With HSE03, we obtain for the (100) surface of Ba2Mn3As2O2 (I4/mmm) (3.9 Å film) (remark: not the ground state) a largest on-site spin moment of 4.465 Bohr magnetons.
Calculations on a Pb substitutional on Bi in tetragonal In4BiTe2 (I41/amd) (1 out of 4) with r2SCAN meta-GGA yield a unit cell dimension a of 9.796 Å, a c-axis lattice parameter of 9.613 Å, a ⟨d_NN⟩ (dopant site, 8-fold coordination) of 3.261 Å and a volume change per atom of -0.071 %.
With LAK, we obtain for trigonal BaLaAu2Zn2 (P-3m1) (remark: doubtful: it includes the strain energy of another functional's geometry) a formation enthalpy of -0.6 eV atom⁻¹.
Calculations on the (0 1 0) surface of monoclinic Rb4IrO4 (C2/m) (t_film = 9.7 Å) with HSE06 hybrid DFT (remark: doubtful: two programs disagree under PBEsol) yield a largest on-site spin moment of 1.431 Bohr magnetons.
Calculations on a Cu substitutional on Zn in rhombohedral La2Rh3Zn (R-3m) (1 out of 4) with DFT (PBEsol) yield a mean density of states in a window of roughly ±0.4 eV centred on E_F of 0.522 states/eV per atom.
Calculations on a neutral Ba vacancy defect (9-fold site) in tetragonal Ba4Sc3O10 (I4/mmm) (calculated in a cell of 34 atoms) with r2SCAN meta-GGA yield a mean outward displacement of first-shell atoms from the defect site of 0.057 Å and a largest atomic shift in the host crystal of 0.121 Å.
Calculations on a neutral C interstitial in MgY8S4 (C2/m) (26-atom cell) with r²SCAN+D3(BJ) yield a mean density of states in a window of roughly ±0.4 eV centred on E_F of 0.630 states/eV per atom.
Calculations on Pb substituting for Al in YCuAl (P31m) (1 in 9) with DFT-LDA (remark: doubtful: it includes the strain energy of another functional's geometry) yield a substitution energy E_sub of 0.3 eV.